Simulation summary

Crystal	System	Functional	Remark	¹⁷O quadrupole coupling constant (C_Q) [MHz]	ηQ
amorphous InGaZnO4	O atom (bonded to 1 In, 1 Ga and 2 Zn; 3.28 Å from the defect) at an O vacancy (charge 0; the missing O was bonded to 2 Ga and 2 Zn; nearest metals Ga at 1.4 Å, Zn at 1.6 Å, Zn at 2.3 Å, Ga at 2.4 Å and Zn at 3.5 Å)	r²SCAN	such values missed their lab check; a learned potential made the glass	2.47	0.47